CuAuF₅ in C2/c, substitutional lithium on the copper site, substituted fraction x = 1/4 | DFT-HSE06 (remark: doubtful: it includes the strain energy of another functional's geometry) | substitutional energy: 0.2 eV
FrNa₂SbS₄ in I4̄2m, substitutional tin on the antimony site, substituted fraction x = 1/4 | DFT-PBEsol | substitutional energy: 0.5 eV